subsurface interstitial F under the Pt(111) surface, the most weakly bound atom of an adsorbed layer of 4.2 F atoms/nm² (2 per cell), with the others left on the surface, most stable site up to 2.15 Å deep by rev-vdW-DF2 (remark: metastable, as a structure with a displaced host atom lies lower) → z(F) − z(top atoms of clean surface) -0.90 angstrom, distance from the fluorine atom to its nearest platinum neighbor 1.97 angstrom, distance from F to its nearest F neighbor in the adlayer 3.87 angstrom, Bader effective charge of F -0.61 e